Calculations on Sr2HfTiO6 (P4/mmm) with optB88-vdW (remark: doubtful) yield a harmonic mean of the directional hole effective masses of 1.232 mₑ.